Calculated properties

1. gas-phase reaction CoCp(CO) + Si(OH)(CH3)(OSiH3)2 → CoH(OSi(CH3)(OSiH3)2)Cp(CO), second reactant: a molecular model of a silanol beside a methyl; surface modeled: a low-k organosilicate: r2SCAN-D4//ωB97X-D3(BJ) (remark: not checked against measurements) activation enthalpy at 298 K relative to the separated reactants on the triplet surface 88.3 kJ mol⁻¹
2. the gas-phase reaction Zr(MeCp)2Me(OMe) + H2O → Zr(MeCp)2(OH)(OMe) + CH4: ωB97M(2)//PBE0-D3(BJ) (remark: not checked against measurements; the barrier from the reactants' complex may be much higher) Δ‡H (one step, 298 K, from separated reactants) 44.5 kJ mol⁻¹
3. the gas-phase reaction Ge(NMe2)4 + NH3 → Ge(NH2)(NMe2)3 + HNMe2: CCSD(T)//PBE0-D3(BJ) (remark: not checked against measurements; the barrier from the reactants' complex may be much higher) Δ‡H (one step, 298 K, from separated reactants) 128.1 kJ mol⁻¹
4. vapor-phase conversion of CuCl and Si$_2$H$_6$ into CuH and SiH$_3$SiH$_2$Cl by exchange of ligands: ωB97M-V//ωB97X-D3(BJ) (remark: not checked against measurements; the saddle lies below the separated products) enthalpy of activation at 298 K (singlet pathway, from separated reactants) 13.3 kJ mol⁻¹